[r2SCAN with semicore states] amorphous In-Ga-Zn oxide (In:Ga:Zn = 1:4:1), O atom (bonded to 3 Ga at 1.84 to 2.13 Å), defect-free, quenched sample 8 (remark: such values missed their lab check; a learned potential made the glass): ¹⁷O quadrupolar coupling constant C_Q = 6.05 MHz
[DD-PBE0 on HSE06 geometries] 4H-SiC, pair made of a C-on-Si antisite defect and a vanadium-on-Si substitution, 4H polytype, charge -1, spin 1, on the quasi-cubic site of Si and the quasi-cubic site of Si, about C1 symmetry, nucleus: Si with 4 C at 1.88 to 1.92 Å, 3.03 Å from the atom with the most spin: site spin magnetisation (Voronoi-cell integration) = 0.011 electrons
[HSE06] silicon vacancy near the interface of SiO2 with the (001) surface of relaxed Si0.75Ge0.25, 7.9 Å from interface 1 on the Si0.75Ge0.25 side, at a site with 1 Ge and 3 Si nearest neighbours (remark: one site in one model; the defect moves or rebonds away from this site; this method missed its lab check): (-1/-2) charge transition level above the a-SiO2 VBM = 4.88 eV, E_CBM(a-SiO2) − ε(-1/-2) = 2.59 eV
[HSE06-D3(BJ)//r2SCAN+rVV10 with a CCSD(T) cluster correction] β-Si3N4(0001) slab with 6.0 NH2 and 6.0 NH surface sites per nm², reaction N-SiF3* + NH3 → N-SiF2(NH2)* + HF (co-reactant's ligand exchange; following N-H* + SiF4 → N-SiF3* + HF; the grafted Si is bonded to one NH of the surface), in-plane supercell area of 1.50 nm² (remark: r2SCAN+rVV10 missed its lab check on barriers): E_act (adsorbed reactants → TS) = 1.00 eV, relative energy of the TS (separated reactants = 0) = 0.53 eV, E(TS) − E(adsorbed products) = 0.30 eV, overall barrier for reaction and desorption, taken as the largest uphill energy difference from any earlier to any later state = 1.34 eV
[r2SCAN+rVV10] 2-atom tungsten cluster supported on α-cristobalite SiO2(101) with Si-H groups at a coverage of 4.9 nm⁻² (remark: this method missed its lab check; reactions weren't searched for, so a lower one may exist): energy of the surface-bond-breaking configuration relative to the lowest-energy intact configuration = -2.69 eV
[r2SCAN on HSE06 geometries] ZrHfO4 (Pc), pair made of a La-on-Hf substitution and a N-on-O substitution, polar orthorhombic phase, Hf and Zr in alternate (001) planes, charge +1, spin 1/2, on the O site with 2 Hf and 2 Zr at a mean 2.19 Å, about C1 symmetry, nucleus: O with 1 N at 1.36 Å, 1 Hf at 2.27 Å and 2 Zr at 2.35 to 2.38 Å, 1.36 Å from the atom with the most spin (remark: this charge is never the stable one): electric quadrupole interaction constant eQV_zz/h of O-17 = -11.0 MHz, site spin magnetisation (Voronoi-cell integration) = 0.216 electrons
[LAK on r2SCAN geometries] amorphous In-Ga-Zn oxide (In:Ga:Zn = 1:3:2), Zn atom (neighbours O at 1.95, 2.01 and 2.08 Å; H at 1.63 Å; nearest metal Zn at 2.64 Å; 1.63 Å from the defect) at an O vacancy holding one H (charge +1; as H on metal; the missing O was bonded to 1 Ga and 3 Zn; nearest metals Zn at 1.9 Å, Zn at 1.9 Å, Ga at 2.4 Å, Zn at 3.0 Å and Ga at 3.4 Å) (remark: such values missed their lab check; a learned potential made the glass): QCC C_Q for Zn-67 = 22.4 MHz, quadrupolar asymmetry = 0.87
[r2SCAN+rVV10] CaMgSi2O6 (amorphous), reaction Mg-O + NH3 → Mg-NH2 + H-O of one molecule with one Mg-O bond, at one 2.19 Å bond picked as typical, with the attacked Mg bonded to 6 O, and the leaving O to 1 Si, 2 Mg and 1 Ca at angles of 93°, 113° and 138° to the bond, at the transition state (remark: a learned potential made the glass; other bonds change too): Bader charge on Mg at the site of attack = 1.69 e, AIM charge on the departing oxygen atom = -1.54 e, partial charge (Bader) on the molecule's N = -1.54 e, Bader charge of the transferred hydrogen = 0.59 e
[binary-encounter-Bethe (BEB) theory on G0W0 levels//ωB97X-D3(BJ)] gaseous GeF3(OH), name: trifluoro(hydroxy)germane (remark: this method missed its lab check): peak electron-impact TICS = 7.72 Å²
[r2SCAN ΔSCF on r2SCAN+rVV10 geometries] bare m-ZrO2(-111) surface, Si atom (bonded to 3 Cl and Si) of intact adsorbed Si2Cl6, surface coverage 0.75 nm⁻² (remark: its lab check passed, but had no case like this; at best metastable, as a reacted form is lower): Si 2p3/2 core-level binding energy (CLBE, from the surface's pre-adsorption vacuum level, aligned to one measured peak) = 107.50 eV
[rev-vdW-DF2] hydroxylated m-HfO2(001) (7.6 μ-OH per nm²), band of the antisymmetric Hf-O stretch of OH bonded to two Hf (3 modes per cell) at the reacting site before the step O-H* + (O)2HfCl2* → (O)3HfCl* + HCl (earlier: HfCl4 binds at O-H and loses Cl as HCl, then the grafted group loses Cl as HCl to another O-H; one surface proton had also moved), in-plane cell area of 1.1 nm² (remark: such values missed their lab check in r2SCAN+rVV10; less sure, as it couples to atoms that were held): intensity-weighted average harmonic wavenumber = 528 cm^-1
[r2SCAN molecular dynamics] Si(100)-(2×1), with one Cl on each dimer atom, one impact of a neutral 50 eV Ar atom, incident at 30° from the normal, on a line that passes 1.19 Å from Cl 1.9 Å above the top and 1.03 Å from Si 1.2 Å below the top, slab at 0 K, depths below the host's highest atom, negative above it (remark: one trajectory, not a mean): kinetic energy (KE) of the substrate atoms at a simulation time of 340 fs = 13.56 eV, kinetic energy (KE) of the substrate atoms at a simulation time of 466 fs = 11.12 eV
[rev-vdW-DF2//r2SCAN+rVV10] bare (110) surface of rutile TiO2, ligand transfer O* + COCl2 → O-COCl* + Cl*, which hands Cl to a top Ti atom (originally bonded to 5 O), surface area of 1.15 nm² per cell (remark: not checked against measurements; sensitive to the slab's thickness): E(TS) − E(adsorbed state) = 0.60 eV, transition-state energy vs. reactants at infinite separation = -0.12 eV, barrier height for the reverse reaction = 1.90 eV, effective barrier, defined as the largest rise from any state to a later state = 0.60 eV
[HSE06-D3(BJ) on r2SCAN+rVV10 geometries] bilayer of GaSe-type GaInTe2 (Te-Ga-In-Te from the bottom) in AbbA AccA stacking, stacking sequence read from the bottom up, capital letters denote anions (remark: not checked against measurements): change in electrostatic potential from the bottom vacuum to the top vacuum = -200.6 mV
[RPBE ΔSCF on r2SCAN+rVV10 geometries] bare Mo(110), Si atom (bonded to 3 H and N, and to 2 Mo of the surface) of intact adsorbed SiH3(NMe2), coverage 0.89 per nm² (remark: not checked against measurements; at best metastable, as a reacted form is lower): core-level Si 2p3/2 binding-energy shift (relative to Si bonded to 3 H and N in gaseous SiH3(NMe2), after adding the adsorbate-free surface's work function) = -1.87 eV
[r2SCAN] polar orthorhombic (Pca21) Hf0.5Zr0.5O2 with Ba on 3.12% of the cation sites and W on 3.12% of the cation sites, stress-free, one quasi-random Hf15Zr15BaWO64 cell (remark: not checked against measurements): unit-cell parameter a = 5.298 Å, cell length b = 5.077 Å, unit-cell edge c = 5.107 Å
[DD-r2SCAN] cubic diamond (C), Pd at a substitutional site, spin magnetic moments of 1 and 2 μB in charge states +1 and 0, respectively (remark: the spin is unsure; such values missed their lab check): energy released on relaxing charge state +1 from the equilibrium geometry of charge state 0 to its own = 0.26 eV, SHR in charge state +1, from the geometry of charge state 0 = 7.7, effective vibrational quantum ħΩ at charge +1 along the generalized coordinate Q between charge states +1 and 0 = 34 meV, energy released on relaxing charge state 0 from the equilibrium geometry of charge state +1 to its own = 0.24 eV, SHR in charge state 0, from the geometry of charge state +1 = 7.2, effective vibrational quantum ħΩ at charge 0 along the generalized coordinate Q between charge states +1 and 0 = 33 meV
[r2SCAN+rVV10] O2 adsorbed on GaN(10-10) carrying a single OH on every top-layer Ga and a single H on every top-layer N, non-dissociative adsorption, θ = 1.01 nm⁻²: shortest adsorbate-surface O(ads)···H(surf) contact (non-bonded) = 2.62 Å, largest adsorption-induced change in O-O bond length = 0.000 Å
[r2SCAN+rVV10 on rev-vdW-DF2 geometries] Ir(111) (clean surface), ordered monolayer of the carboxylic acid C7H6O2 (R-COOH → RCOO* + ½ H2, R = phenyl), 3.93 molecules/nm², 2 per cell (remark: not checked against measurements): φ (uncoated substrate) = 5.64 eV
[RPBE on r2SCAN geometries] TiB2 (P6/mmm), Zn on B's site (remark: not checked against measurements; may not be converged with the cell's size): Zn impurity formation energy, referenced to bulk Zn and bulk B = 4.16 eV
[B3LYP-D4/C-PCM] the aqueous cleavage of the Si-Si bond of SiH2(SiH3)-SiH3 (a cluster model of silicon) by OH⁻, 6 further explicit waters, etchant at 1 mol/L, associative path (remark: this method missed its lab check): free energy difference at 25 °C between the two points that fix the ωB97M-V barrier (upper minus lower) = 80.0 kJ mol⁻¹
[r2SCAN ΔSCF on r2SCAN+rVV10 geometries] adsorbate-free Ni (111) facet, surface Ni atom (bonded to H and 9 Ni, and to C of the adsorbate; level with the adsorbate-free surface's top heavy atom; one of 2 alike) beside the adsorbed product of the step ZnEt2 → ZnEt* + Et*, surface coverage 1.20 nm⁻² (remark: its lab check passed, but had no case like this; its calibration, in a metal, may not carry over; the product may have lower forms; about the mean of a spin-split line): Ni 2p3/2 core-level binding energy relative to EF (calibrated against one experimental peak) = 851.99 eV
[LAK on r2SCAN geometries] amorphous Ga-Zn-O with Ga:Zn = 1:5, O atom (bonded to 4 Zn at 1.91 to 2.03 Å), pristine structure from quench run 3 (remark: such values missed their lab check; a learned potential made the glass; the sign means little, as η is near 1): ¹⁷O quadrupolar coupling constant C_Q = 2.07 MHz
[transition-state theory with Eckart tunneling on ωB97M-V//ωB97X-D3(BJ) (ωB97X-V for some structures)] ligand-exchange pathway from MoHCl4 + SiH4 to MoH2Cl3 + SiH3Cl in the gas phase (remark: not checked against measurements): log10 of the high-pressure-limit rate constant (cm³ molecule⁻¹ s⁻¹) at 100 °C = -19.9, log10 of the high-pressure-limit rate constant (cm³ molecule⁻¹ s⁻¹) at 200 °C = -18.6, log10 of the high-pressure-limit rate constant (cm³ molecule⁻¹ s⁻¹) at 300 °C = -17.7, log10 of the high-pressure-limit rate constant (cm³ molecule⁻¹ s⁻¹) at 400 °C = -17.1